First-principles data

a 3-layer stack of WS2 in AbA BcB CaC stacking, sites lettered from the bottom, anions in capitals | r2SCAN+rVV10 (remark: not checked against measurements) | absolute Γ-point VBM position (referenced to the vacuum above): -5.448 eV | layer 1 character of the valence-band maximum (bottom layer = 1): 16 % | layer 2 character of the valence-band maximum (bottom layer = 1): 57 % | layer 3 character of the valence-band maximum (bottom layer = 1): 27 % | CBM energy at the K point referenced to the top-surface vacuum level: -4.096 eV | fraction of the CBM probability density in layer 1 from the bottom: 100 %
5-layer stack of MoS2 in AbA BcB CbC BcB CbC stacking, atomic planes listed from the bottom, A/B/C for anions and a/b/c for cations | rev-vdW-DF2 with spin-orbit coupling (remark: not checked against measurements) | absolute Γ-point VBM position (referenced to the vacuum above): -5.549 eV | layer 1 character of the valence-band maximum (bottom layer = 1): 6 % | layer 2 character of the valence-band maximum (bottom layer = 1): 27 % | layer 3 character of the valence-band maximum (bottom layer = 1): 37 % | layer 4 character of the valence-band maximum (bottom layer = 1): 25 % | layer 5 character of the valence-band maximum (bottom layer = 1): 5 %